HSE06 on r2SCAN geometries run on am-Ga2O3, Ga atom (neighbours O at 1.90, 1.93, 1.94, 1.98 and 2.01 Å; nearest metal Ga at 2.81 Å; 5.56 Å from the defect) at interstitial H (charge 0; as a hydroxyl; nearest metals Ga at 2.4 Å, Ga at 2.6 Å, Ga at 2.6 Å, Ga at 3.2 Å and Ga at 3.2 Å) (remark: not checked against measurements; a learned potential made the glass; this method's Ga and In couplings were 30 to 70% too small in two measured radicals; the isotropic part lacks core polarization; this form is never the stable one in HSE06) finished: Ga-69 isotropic HFCC = 78.5 MHz, ⁶⁹Ga hyperfine tensor eigenvalue closest to zero = 76.5 MHz, intermediate-magnitude ⁶⁹Ga A-tensor principal component = 76.8 MHz, largest-magnitude principal value of the ⁶⁹Ga hyperfine tensor = 82.2 MHz
r2SCAN ΔSCF on HSE06 geometries run on amorphous HfO2 film on amorphous InGa3Zn2O8, O atom (bonded to 3 Hf at 2.10 to 2.12 Å; 1.7 Å into the amorphous HfO2 from the interface) in a stack (remark: atoms' shifts narrowly missed their lab check; one small model of the interface; includes this model's interface dipole) finished: O 1s BE shift (reference: mean peak position inside the amorphous InGa3Zn2O8 film) = -0.45 eV
rev-vdW-DF2 run on AlN(10-10) surface with each top-layer Al capped by one OH and each top-layer N by one H, band of the torsion of OH bonded to Al (6 modes per cell), 0.9 nm² surface cell (remark: not checked against measurements; less sure, as it couples to atoms that were held) finished: out-of-plane IR intensity per cell = 6.9 km/mol
DFT-r2SCAN run on adsorbed La atom on the La termination of C15 Al2La(331), ideal surface with the energetically preferred termination (remark: not checked against measurements; its lowest form is La on Al's site plus Al adatom; uses lower magnetic states in which it wasn't relaxed; this ideal face wouldn't be stable in equilibrium) finished: effective formation energy (stoichiometric bulk reference, 300 °C) = 0.28 eV
vdW-DF2 run on Cl2 on an otherwise clean Mo(110) surface, coverage 0.89 per nm², reacted: split into 2 × Cl (on Mo), 1 Cl-Cl bond opened (remark: the same calculation in r2SCAN+rVV10 missed its lab check) finished: ΔE_ads, reactive, from the gas phase (exothermic < 0) = -5.52 eV
rev-vdW-DF2 run on Al(CH3CH(CH3)O)(CH3)2 adsorbed on the aluminum-terminated (110) surface of γ-phase TiAl finished: shortest bond from adsorbate Al to surface Al = 2.64 Å, shortest interfacial Al–Ti bond, adsorbate Al to surface Ti = 2.83 Å, shortest interfacial C–Al bond, adsorbate C to surface Al = 2.16 Å, shortest interfacial O–Al bond, adsorbate O to surface Al = 1.89 Å, length of the longest Al-C bond within the adsorbed species = 2.28 Å, d(C–C) in the adsorbate = 1.52 Å
PBE0-D3(BJ) run on gaseous HfCp2Br2 finished: smallest Hf-C interatomic distance, central atom to ligand = 2.471 Å, longest Hf–C distance from central atom to ligand = 2.516 Å, R(Hf-Br), central atom-ligand = 2.563 Å, IAO partial charge of the central Hf atom = 1.15 e, Bader partial charge on the Hf centre = 2.19 e
a collision-limit estimate on PBE0-D3(BJ) run on the gas-phase reaction Hf(MeCp)(NMe2)3 → Hf(MeCp)(NMe2)2 + NMe2 (remark: not checked against measurements) finished: upper bound on log10(k∞/s⁻¹) at 200 °C = -19.2, upper bound on log10(k∞/s⁻¹) at 300 °C = -12.4, upper bound on log10(k∞/s⁻¹) at 400 °C = -7.6
transition-state theory on optB88-vdW//r2SCAN+rVV10 run on wurtzite CoO(0001) with 5.7 bridging OH per nm² (a model of cobalt's native oxide), tricarbonyl(trimethylenemethane)ruthenium adsorbed on a full inhibitor layer of acetylacetone (enol) (bound by Hacac + OH* → C5H7O2* + H2O; 2.8 per nm²), 1.40 nm² cell, gas at 10 Pa (remark: not checked against measurements; this method nearly closes the oxide's gap; with estimated vibrations) finished: base-10 logarithm of the equilibrium fractional coverage of the intact adsorbate at 250 °C, without reactions = -7.2
transition-state theory on rev-vdW-DF2//r2SCAN+rVV10 (no better than guessing on published processes) run on pristine W(110) compared with an amorphous Si3N4 surface carrying 4.3 NH2 and 4.3 NH groups per nm², initial uptake of tetrakis(dimethylamido)hafnium after the inhibitor 1,3-diisopropylimidazol-2-ylidene (100 Pa; a layer with a one-molecule gap in each cell wherever it stays), p_precursor = 10 Pa (remark: this method missed its lab check on sticking probabilities; first steps on ideal surfaces, not a film's selectivity; one patch of a glass that a learned potential made; the slab has a lower form; this approach missed its lab check on selectivity; uptake on W(110) may be too high) finished: log10 of the uptake selectivity for W(110) over Si3N4 (ratio of rates) at 150 °C = 3.5, log10 of the uptake selectivity for W(110) over Si3N4 (ratio of rates) at 250 °C = 4.9, log10 of the uptake selectivity for W(110) over Si3N4 (ratio of rates) at 350 °C = 5.8
transition-state theory on CCSD(T)//PBE0-D3(BJ) run on gas-phase reaction Ru(EtCp)Me(CO)2 + NH3 → Ru(EtCp)(NH2)(CO)2 + CH4 (remark: not checked against measurements; the barrier from the reactants' complex may be much higher) finished: log10 of the rate per molecule in s⁻¹ at a co-reactant partial pressure of 100 Pa and 200 °C = -24.3, log10 of the rate per molecule in s⁻¹ at a co-reactant partial pressure of 100 Pa and 300 °C = -19.6, log10 of the rate per molecule in s⁻¹ at a co-reactant partial pressure of 100 Pa and 400 °C = -16.3
r2SCAN+rVV10 run on hydroxylated monoclinic ZrO2(-111), with 4.5 bridging OH per nm², reaction [C2H3O2]* + Zr(NMe2)4 → NMe2* + [C2H3O2]Zr(NMe2)3* (Zr(NMe2)4 = tetrakis(dimethylamido)zirconium) at a full inhibitor layer of acetic acid (bound by AcOH + OH* → C2H3O2* + H2O; 4.5 per nm²), less one molecule per cell,, 1.33 nm² cell (remark: not checked against measurements; from a constrained structure, not a true saddle; the constraint may raise the top) finished: ETS − E(separated reactants) = 0.04 eV, surface reaction barrier starting from the adsorbed state = 1.17 eV